Crystal, Symmetry, System, Method, Remark, Result
La2Pt6Zn(0001) slab, P-3m1, film thickness 6.1 Å, BEEF-vdW, -, N(E) within ~0.2 eV of EF 0.325 states/eV per atom
AgCuIn2Te4(100) slab, I-42m, film thickness 9.5 Å, HSE, -, calculated Eg (direct) 1.041 eV
Nb6Mn5Ru(001) slab, Immm, film thickness 19.4 Å, GGA-PBEsol, -, N(E) within ~0.2 eV of EF 0.579 states/eV per atom
MgS, P4_2/mnm, -, revTPSS, -, calculated Eg 3.68 eV
Sc2Au3In, P-3m1, "neutral Au on the In site, 36 atoms/cell", r²SCAN, -, N(E) within ~0.4 eV of EF 0.487 states/eV per atom
Au5Zn2(001) slab, C2/c, film thickness 7.3 Å, vdW-DF2, doubtful: it includes the strain energy of another functional's geometry, surface formation energy 0.74 J/m2
layered LiMoO2, R-3m, "(10-10) surface, 6.4 Å film", vdW-DF, -, N(E) within ~0.2 eV of EF 0.391 states/eV per atom
Ca3Pt7Zn2, C2/m, "neutral Pt monovacancy (7-fold site), relative to the pure elements, supercell of 36 atoms", PET-OMAD-S (machine-learned potential), -, E_f 1.92 eV
GaAlSe3, -, "Sn-for-Ga substitution in a sheet, 1-in-6 replacement", WC, -, total spin moment per cell 1 μ_B; max. atomic spin moment ms 0.244 μ_B
ordered Sn0.4Ge0.2Si0.4, P-1, "Bi-for-Sn substitution (next to 1 Ge, 2 Si and 1 Sn), 1-in-12 replacement", SG4, -, N(E) within ~0.4 eV of EF 0.184 states/eV per atom
SrNiAl2(11-20) slab, R3m, film thickness 8.4 Å, GGA-PBEsol, -, surface formation energy 1.09 J/m2
ordered InP0.5Sb0.5(010) slab, P2_1/m, film thickness 11.0 Å, HSE, doubtful: it includes the strain energy of another functional's geometry, surface formation energy 0.31 J/m2
Cd3Hg2ZnTe6, P1, -, HSE, -, calculated max. energy gap near EF 1.073 eV; calculated ε(lowest unoccupied) − ε(highest occupied) 1.073 eV
ordered Mg0.4Cd0.2Zn0.4S(100) slab, I-4m2, film thickness 3.9 Å, r²SCAN, -, ionization potential 6.33 eV
geikielite (MgTiO3), R-3, "Te-for-Mg substitution, 1-in-8 replacement", r²SCAN, -, cell parameter a 5.117 Å; lattice constant c 13.94 Å; average distance from the impurity site to the 6 nearest atoms 2.146 Å; volumetric strain based on volume per atom 2.984 %
SrSn5Te6(010) slab, C2/m, film thickness 6.7 Å, SevenNet-0 (machine-learned potential), -, surface formation energy 0.31 J/m2
BeAg2SnS4(100) slab, I-42m, film thickness 10.5 Å, mBEEF, -, calculated Eg 1.12 eV
MnFeCoNi(100) slab, I-4m2, film thickness 5.2 Å, HSEsol, -, magnetic moment per atom 2.51 μB per atom
TiSn2TaSe3S5, Pm, -, r2SCAN+D3(BJ), -, N(E) within ~0.4 eV of EF 0.232 states/eV per atom; alloy formation enthalpy from the P2/m parent compounds TiSn2TaS8 and TiSn2TaSe8 2.718 meV atom⁻¹
ordered Zr0.5Ti0.5O2(110) slab, I4_1md, film thickness 7.1 Å, r²SCAN, -, ionization potential 7.77 eV
Ru3Ga2Al, Cmmm, "(010) surface, 12.7 Å film", TM, -, N(E) within ~0.2 eV of EF 0.996 states/eV per atom
Mg5Zn4Al4, I4/m, -, PBEsol+D3(BJ), -, N(E) within ~0.4 eV of EF 0.375 states/eV per atom
ReSTe, F-43m, "Cu substituting for Re, 25% Cu", HSE, -, calculated ε(lowest unoccupied) − ε(highest occupied) 0.000 eV
ZrNiAuAl, P-6m2, -, TM, -, N(E) within ~0.4 eV of EF 0.485 states/eV per atom
MnPdP, P31m, "neutral P vacancy (9-fold site), 27-atom cell, from the pure elements", r²SCAN, -, E_f 2.16 eV
La2Zn5Al3, C222, "Si-for-Al substitution (5-fold site), 1-in-9 replacement", HSE, -, N(E) within ~0.4 eV of EF 0.336 states/eV per atom
V5S8, C2/m, "Zn-for-S substitution (site 2 of 3), 1-in-16 replacement", r²SCAN, "doubtful: the cells may be in different spin or electronic states, so their differences needn't come from the stated change", substitutional energy 1.36 eV
Zr5Mo, P4/mmm, "(101) surface, 9.5 Å film", SOGGA, doubtful: it includes the strain energy of another functional's geometry, surface formation energy 2.07 J/m2
RhGa4Al, I4/mcm, "Fe-for-Al substitution, 12.5% Fe doping", r²SCAN, -, N(E) within ~0.4 eV of EF 0.342 states/eV per atom; electron spin polarization in an energy window around EF 1.77 %; total spin moment per cell 2.633 μ_B; max. atomic spin moment ms 3.049 μ_B
NbS, P-3m1, "Zr-for-Nb substitution, 1-in-18 replacement", r²SCAN, -, N(E) within ~0.4 eV of EF 0.594 states/eV per atom
LaPdAg2In4(10-10) slab, R-3m, film thickness 4.0 Å, MACE-MPA-0 (machine-learned potential), -, surface formation energy 0.77 J/m2
MgMnAu2, Fm-3m, "(110) surface, 6.8 Å film", r²SCAN, -, work function 4.21 eV